Calculations on tetrakis(dimethylamido)hafnium adsorbed on a full inhibitor layer of acetone (bound by acetone → C3H5O* + ½ H2; 4.7 per nm²) on W (110), bare (at a gas pressure of 10 Pa, in a 1.48 nm² simulation cell) with transition-state theory on optB88-vdW//r2SCAN+rVV10 (remark: not checked against measurements; with estimated vibrations) yield a log10 of the equilibrium fractional coverage by the intact molecule, ignoring reactions (250 °C) of -6.9.
With transition-state theory on HSE06-D3(BJ)//r2SCAN+rVV10, we obtain for (cyclopentadienyl)tris(dimethylamido)hafnium adsorbed on a full inhibitor layer of octylphosphonic acid (bound by OctPO3H2 + NH2* → PC8H18O3* + NH3; 4.3 per nm²), less one molecule per cell, on a-Si3N4 with 4.3 NH2/nm² and 4.3 NH/nm² (at a gas pressure of 10 Pa, in a 1.16 nm² simulation cell) (remark: not checked against measurements; one patch of a glass that a learned potential made; the reference layer relaxed to a lower form; the slab has a lower form; with estimated vibrations) a log10 of the equilibrium fractional coverage by the intact molecule, ignoring reactions (250 °C) of -9.5.
With transition-state theory on rev-vdW-DF2//r2SCAN+rVV10, we obtain for bis(ethylcyclopentadienyl)ruthenium adsorbed on a full inhibitor layer of imidazole (bound by imidazole → C3H3N2* + ½ H2; 6.1 per nm²), less one molecule per cell, on bare Cu(111) (1.48 nm² cell, gas at 10 Pa) (remark: not checked against measurements; with estimated vibrations) a log10 of the equilibrium fractional coverage by the intact molecule, ignoring reactions (250 °C) of -9.3.
Calculations on tricarbonyl(trimethylenemethane)ruthenium adsorbed on a full inhibitor layer of butanoic acid (bound by nPrCOOH → C4H7O2* + ½ H2; 6.3 per nm²) on bare Ru(0001) (1.57 nm² cell, gas at 10 Pa) with transition-state theory on optB88-vdW//r2SCAN+rVV10 (remark: not checked against measurements; with estimated vibrations) yield a log10 of the equilibrium fractional coverage by the intact molecule, ignoring reactions (250 °C) of -10.0.